Computed values

ωB97M-V//ωB97X-D3(BJ) run on gas-phase dissociative electron attachment e⁻ + Ti(OMe)4 → Ti(OMe)3⁻ + OCH3 (remark: not checked against measurements) finished: thermochemical reaction threshold ΔE(0 K) = 3.75 eV
LAK ΔSCF on r2SCAN geometries run on a-InGaZnO4 (cooling rate 270 K/ps), Ga atom (neighbours O at 1.85, 1.91, 1.96 and 2.06 Å; H at 1.67 Å; nearest metal Zn at 3.05 Å; 1.67 Å from the defect) at interstitial H (charge -1; as H on metal; nearest metals Ga at 1.7 Å, In at 2.3 Å, Ga at 2.5 Å, Ga at 2.6 Å and Zn at 3.1 Å) (remark: not checked against measurements; a learned potential made the glass; usually not the lowest form at this charge; without the cell's charged background, about 0.2 eV higher per unit of positive charge) finished: Ga 2p core-level shift (CLS) from the mean Ga binding energy in the pristine film = -0.62 eV
HSE06 on r2SCAN geometries run on amorphous In-Ga-Zn oxide (In:Ga:Zn = 1:4:1), Ga atom (neighbours O at 1.87, 1.89 and 1.90 Å; nearest metal Ga at 3.06 Å; 1.75 Å from the defect) with the most spin in its sphere at an O vacancy (charge +1; the missing O was bonded to 1 In and 2 Ga; nearest metals Ga at 1.8 Å, Ga at 2.0 Å, In at 3.1 Å, Ga at 3.2 Å and Zn at 3.3 Å) (remark: not checked against measurements; a learned potential made the glass; this method's Ga and In couplings were 30 to 70% too small in two measured radicals; the isotropic part lacks core polarization; this form is never the stable one in HSE06) finished: ⁶⁹Ga isotropic hyperfine coupling constant = 2810 MHz, principal value of A(⁶⁹Ga) with the smallest magnitude = 2737 MHz, ⁶⁹Ga HFC tensor principal value of intermediate magnitude = 2739 MHz, gallium-69 principal hyperfine parameter A of largest magnitude = 2954 MHz
harmonic transition-state theory on r2SCAN+rVV10//rev-vdW-DF2 run on reaction Ru(PhEt)(chd)* → Ru(cyclo[C(CHCH3)CHCHCHCHCH])(chd)* + H* on Ru(0001) precovered with 0.6 PhEt per nm², 1.59 nm² cell, PhEt: ethylbenzene, chd: 1,3-cyclohexadiene (remark: the same calculation in rev-vdW-DF2 missed its lab check on clean surfaces' barriers; any barrier to entering the layer is left out; may be too fast, as any rise to the separated fragments isn't counted) finished: log10 γ (reaction probability per gas-phase collision with the surface, no blocking by the layer, 300 °C) = 0.0
PBE0-D3(BJ) on r2SCAN+rVV10 geometries run on OSG (SiCOH) with two methyl groups per three Si atoms (modeled as Si27C18O45H54), one triplet O2 molecule, at the limiting aperture of a single model cell, centered 1.75 Å from the closest atom of the undeformed glass, with a nearest contact of 2.57 Å from diffusant O to network H (remark: not checked against measurements; the glass is a bond-switching model; the search can miss sites where the gas takes an electron or reacts; what the saddle joins is unconfirmed; the top is approximate, as no saddle converged) finished: Ea for permeation (highest transition state on the easiest route through the glass vs. the free gas) = 0.01 eV, diffusion barrier (highest point on the lowest-barrier path through the glass, relative to the lowest-energy site) = 0.23 eV
r2SCAN-D4//ωB97X-D3(BJ) run on gaseous Si(CF3), name: (trifluoromethyl)silicon (remark: this method's mean absolute error is over its lab check's limit) finished: AEA = 2.06 eV
rev-vdW-DF2 run on epsilon-TiH2 (I4/mmm) finished: ΔE(Fm-3m − this structure) = 0.002 eV/atom
r2SCAN+rVV10 run on one Pt atom on substrate-free monolayer 1H-MoTe2 with an isolated O_Te point defect in the top Te sublayer, relaxed adsorption geometry, approach from above, periodic sheet of 63 atoms finished: HOMO energy relative to the vacuum level on the atom's side = -4.92 eV, lowest unoccupied molecular orbital (LUMO) energy with respect to the vacuum on the atom's side of the sheet = -4.13 eV
transition-state theory on r2SCAN+rVV10 run on non-crystalline HfO2 with 6.7 surface OH groups per square nanometer, reaction O-H* + Hf(MeCp)2Me(OMe) → O-Hf(MeCp)2(OMe)* + CH4 (Hf(MeCp)2Me(OMe) = methoxo(methyl)bis(methylcyclopentadienyl)hafnium) at a full inhibitor layer of acetylacetone (enol) (bound by Hacac + OH* → C5H7O2* + H2O; 3.3 per nm²), surface cell area 1.19 nm², p = 10 Pa (remark: not checked against measurements; a higher saddle may lie on the way; a spectator ligand has slipped on or left its metal; a surface atom is drawn up, over an unknown barrier; an unconfirmed saddle; one patch of a glass that a learned potential made; with estimated vibrations) finished: log10 of the prefactor of the reaction from the adsorbed state in s⁻¹ at 250 °C = 10.1, log10 k_fwd (k_fwd in s⁻¹, adsorbed reactant) at 250 °C = -16.4
r2SCAN+rVV10 run on Cu (111), bare, bis(cyclopentadienyl)dihydridomolybdenum adsorbed, 0.88 nm² surface unit cell finished: nearest-neighbor distance from the molecule's H to surface Cu = 1.77 Å, maximum adsorption-induced Mo–H bond stretching in the molecule = 6 %, total Bader charge of the adsorbed molecule = 0.08 e
rev-vdW-DF2 run on NH3* → NH2* + H* on Mo(110) precovered with 1.8 CH2CHCH2/nm², 1.12 nm² surface supercell (remark: this method missed its lab check on clean surfaces' barriers) finished: Ea from the adsorbed reactant = 0.68 eV, Ea of the reverse step, with the products adsorbed apart as the reference = 1.66 eV, transition-state destabilisation relative to the clean surface, both energies referenced to the gas (positive = less stable) = 0.05 eV
r2SCAN+rVV10 run on bare C54-TiSi2(001), surface Si atom (bonded to Si and 4 Ti, and to W of the adsorbate; 0.1 Å below the adsorbate-free surface's top heavy atom; one of 2 alike) beside reacted WF6 (split into F4W (on Si and Ti), F (on Si and Ti) and F (on Ti)), coverage 0.64 per nm² (remark: the thin slab distorts; the surface is metastable, as it has a lower form; other products may be lower) finished: Si–Si bond length = 2.45 Å, shortest Si–Ti bond length = 2.49 Å, d_max(Si–Ti) = 2.81 Å, Si–W(ads) bond length = 2.52 Å
HISS run on a regular O atom near the interface of amorphous Al2O3 on amorphous InGaZnO4, 1.4 Å into the amorphous Al2O3 from interface 2, total charge +1, reaction: among the atoms of O-H, a step that breaks In-O, In-O, In-O, Zn-O, O-Al, O-H, Al-O and Al-O and forms In-O, In-O, In-O, O-Al, O-Al and O-H (remark: one path at one site in one model; may include a change elsewhere in the stack; the products have a lower arrangement; not checked against measurements) finished: energy difference between final and initial states, E_f − Ei = 0.94 eV
r2SCAN+rVV10 run on bare α-Al2O3(0001), surface Al atom (bonded to 3 O, and to I of the adsorbate; 0.5 Å above the adsorbate-free surface's top heavy atom) beside reacted HI (split into I (on Al) and H (on O)), coverage 0.73 per nm² (remark: other products may be lower) finished: shortest Al–O bond length = 1.72 Å, d_max(Al–O) = 1.87 Å, Al–I(ads) bond length = 2.52 Å
PBE0-D3(BJ) run on gas-phase reaction InCl3 + H2O → InCl2(OH) + HCl (remark: not checked against measurements) finished: molar enthalpy of reaction, Δ_rH_m, at 298 K = 82.1 kJ mol⁻¹, molar reaction entropy Δ_rS_m at 298 K and 1 bar = 11 J/(mol K)
PBE0-D4//rev-vdW-DF2 run on solid Si3NH9 (SMILES [SiH3]N([SiH3])[SiH3]), molecular crystal, space group P-1, 2 formula units per primitive cell (remark: the same calculation in rev-vdW-DF2 missed its lab check on differences between like compounds; melting and decomposition are ignored) finished: base-10 logarithm of the vapor pressure in Pa at -100 °C = -2.2, base-10 logarithm of the vapor pressure in Pa at -50 °C = 1.7, base-10 logarithm of the vapor pressure in Pa at 0 °C = 4.1, base-10 logarithm of the vapor pressure in Pa at 25 °C = 5.0, T_sub(P_vap = 1 Torr) = 231 K
rev-vdW-DF2 run on S adatom on the mixed Al/Ni-terminated NiAl(110) surface, S coverage 1.4 atoms/nm², lowest-energy site finished: vibrational wavenumber of S in the frozen host (lowest of its three modes) = 125 cm^-1, second lowest of the three S normal-mode frequencies in a rigid host = 230 cm^-1, highest of the three S normal-mode frequencies in a rigid host = 273 cm^-1
r2SCAN-D4/SMD//B3LYP-D4 run on aqueous cleavage of the Si-N bond of Si(NHSiH3)3-NH2 (a cluster model of silicon nitride) by water (helped by acetic acid), extra explicit waters: 3, etchant: 1 M, mechanism: associative (remark: this method missed its lab check; ωB97M-V's Si-N barriers are far below those from measured etch rates) finished: Gibbs free energy of activation ΔG‡ at 25 °C for the greatest climb from the reactants or any previously reached minimum = 44.2 kJ mol⁻¹, log₁₀(k_TST/s⁻¹) per bond (25 °C, [etchant] = 1 M) = 5.1
r2SCAN run on monoclinic ZrO2, zirconium-site strontium paired with a hydrogen interstitial defect, charge -1, C1 symmetry, local vibrational mode: the highest of 2, mainly a stretch of O-H (remark: the structure may be metastable in r2SCAN; rough, as the stretch pulls hard on its neighbours) finished: ν_harm = 3442 cm^-1, ω_harm (defect H → D) = 2503 cm^-1, harmonic vibrational frequency with ¹⁸O substituted for ¹⁶O at an O site 0.98 Å from the defect H atom = 3431 cm^-1
optB88-vdW//rev-vdW-DF2 run on the reaction Ir(MeCp)(chd)* → Ir(cyclo[C(CH2)CHCHCHCH])(chd)* + H* on Ir(111) precovered with 7.4 O per nm², 1.61 nm² cell, chd: 1,3-cyclohexadiene (remark: the same calculation in rev-vdW-DF2 missed its lab check on clean surfaces' barriers; the barrier may be too high, as the path starts above the reactants' lowest state) finished: transition-state destabilisation relative to the clean surface, both energies referenced to the gas (positive = less stable) = 0.56 eV
rev-vdW-DF2 on r2SCAN+rVV10 geometries run on Si32C16O48H32 model of organosilicate glass (SiCOH) in which one bridge in four is CH2, one H2O molecule, at one cell's limiting aperture, a ring window of 9 Si, 1 C and 8 O atoms, centered 2.16 Å from the closest atom of the undeformed glass, nearest contact H–O 1.68 Å (remark: not checked against measurements; the glass is a bond-switching model) finished: Ea for permeation (highest transition state on the easiest route through the glass vs. the free gas) = 0.42 eV, diffusion barrier (highest point on the lowest-barrier path through the glass, relative to the lowest-energy site) = 0.93 eV
RPBE ΔSCF on r2SCAN+rVV10 geometries run on bare (111)-oriented rhodium surface, F atom (bonded to 3 Rh of the surface; one of 2 alike) of reacted ClF3 (split into Cl (on Rh) and 3 × F (on Rh)), 1.01 nm⁻² coverage (remark: not checked against measurements; other products may be lower) finished: F 1s XPS chemical shift (work function of the adsorbate-free surface added) from the average of the chemically distinct F atoms bonded to Cl in gas-phase ClF3 = -5.35 eV
r2SCAN+rVV10 run on perovskite (SrTiO3)_4 containing 1 substitutional Hf at Ti positions, coherently strained (001) film, biaxial ε∥ = -2%, P4 symmetry, referred to pseudocubic axes with b ≥ a (remark: this method missed its lab check; for one orientation of the dopants; the cell is polar, so this may be a frozen ferroelectric's response; r2SCAN+rVV10 missed a lab check of how strain shifts anatase's soft mode; omits the quantum motion that keeps real SrTiO3 non-polar) finished: soft-mode frequency along the a axis = 125 cm^-1, ω_soft (E ∥ b) = 125 cm^-1, soft-mode frequency along the c axis = 175 cm^-1, soft-mode fraction of the ionic dielectric constant along a = 0.40, relative weight of the soft mode in the phonon part of the permittivity (E ∥ b) = 0.40, fractional soft-mode contribution to ε_ion along c = 0.33
ωB97M-V/SMD//B3LYP-D4 run on fourth transition state in the aqueous cleavage of the Si-N bond of SiF3-N(SiH3)2 (a cluster model of silicon nitride) by acid hydrolysis with H3O⁺, 3 further explicit waters, etchant at 1 mol/L, associative path; at this point: Si-N breaks finished: Si–N(leaving group) Wiberg bond index = 0.16, q_IAO(central Si) = 2.08 e, intrinsic atomic orbital (IAO) charge of the departing nitrogen = -1.15 e
r2SCAN+rVV10//rev-vdW-DF2 run on reaction [ScBr3]2(g) → 2 ScBr3(s) (remark: this method missed its lab check, putting depositions too far uphill) finished: electronic contribution to the reaction energy = -3.05 eV, Gibbs free energy of reaction at 200 °C and 1 bar partial pressure of each gas = -1.84 eV, Gibbs free energy of reaction at 300 °C and 1 bar partial pressure of each gas = -1.60 eV, Gibbs free energy of reaction at 400 °C and 1 bar partial pressure of each gas = -1.37 eV
r2SCAN + T-matrix and Boltzmann transport run on cubic BP, silicon interstitial defect, q = +2, defect density 1×10²⁰ cm⁻³, without phonon-carrier scattering (remark: this method missed its lab check on dopants that give free carriers) finished: mean defect-induced phonon scattering rate at 1.5 THz = 0.10 ns⁻¹, mean defect-induced phonon scattering rate at 2 THz = 0.35 ns⁻¹, mean defect-induced phonon scattering rate at 3 THz = 2.2 ns⁻¹, mean defect-induced phonon scattering rate at 4 THz = 10 ns⁻¹, mean defect-induced phonon scattering rate at 6 THz = 230 ns⁻¹, mean defect-induced phonon scattering rate at 8 THz = 140 ns⁻¹
PBE0-D3(BJ)//ωB97X-D3(BJ) run on the gas-phase dissociation MoCpMe(CO)3 → MoMe(CO)3 + Cp (remark: not checked against measurements) finished: bond strength (BDE, 0 K) = 4.02 eV
r2SCAN molecular dynamics run on clean (100)-oriented tungsten surface, one impact of a neutral 8 eV He atom, incident along the normal, on a line that passes 0.19 Å from W 1.5 Å below the top and 0.21 Å from W 4.7 Å below the top, slab at 0 K (remark: not checked against measurements; one trajectory, not a mean) finished: exit energy of the reflected He = 7.37 eV, final-to-initial energy ratio of scattered He = 92.1 %, exit angle of the scattered He from the surface normal = 21 degrees, scattering angle θ of reflected helium (from the direction of incidence) = 159 degrees
r2SCAN ΔSCF on r2SCAN+rVV10 geometries run on amorphous SiO2 with 4.1 OH per nm², surface O atom (bonded to H and Si, and to Al of the adsorbate; donating an H bond to O; 0.5 Å below the adsorbate-free surface's top heavy atom) beside the adsorbed product of the step O-H* + AlCl3 → O-AlCl2* + HCl, coverage 0.69 per nm² (remark: its lab check passed, but had no case like this; one small patch, and a learned potential made the glass; the surface is metastable, as it has a lower form; the product may have lower forms) finished: BE(O 1s) relative to E_vac of the surface prior to adsorption (single-line experimental calibration) = 539.61 eV, O 1s binding energy shift relative to the substrate peak = 1.40 eV, O 1s BE shift from the substrate line (initial-state part only) = 1.13 eV, final-state component of the O 1s CLS (referenced to the substrate line) = 0.27 eV
transition-state theory on HSE06-D3(BJ)//r2SCAN+rVV10 run on H-covered Si(001)-2×1 with unrebonded SB steps, reaction BCl3(g) + H* → BCl2* + HCl(g) (exchange with a surface group; the two bonds swap partners) at a surface Si atom at a step's edge, 4.73 nm² cell (remark: not checked against measurements) finished: log10 of the number of barrier crossings per second per free site from the gas at 1 Torr, 400 °C = -10.0, log10 of the number of barrier crossings per second per free site from the gas at 1 Torr, 600 °C = -7.2, log10 of the number of barrier crossings per second per free site from the gas at 1 Torr, 800 °C = -5.4, log10 of the number of barrier crossings per second per free site from the gas at 1 Torr, 1000 °C = -4.1, log10(k/s⁻¹) from the adsorbed state at 400 °C = -2.2, log10(k/s⁻¹) from the adsorbed state at 600 °C = 1.1
RPBE on rescaled r2SCAN geometries run on IrAl (Pm-3m), freestanding 2.96 nm thick membrane with (110) surface orientation, made, 14 monolayers, 300 K, transport along [001] (remark: not checked against measurements) finished: Sharvin conductance per unit width = 16.2 G₀/nm, specific ballistic conductance Gb/A = 0.419 ×10¹⁵ S/m², per-area ballistic conductance ratio (G/A)/(G/A)_bulk = 1.21, σ/σ_bulk (same constant τ) = 0.993
RPBE run on N2H4 adsorbed on bare cubic TaN(100), distorted, coverage 0.65 per nm², intact (remark: the same calculation in r2SCAN+rVV10 missed its lab check; the thin slab distorts; the surface is metastable, as it has a lower form) finished: adsorption energy E_ads (negative = exothermic) = -0.82 eV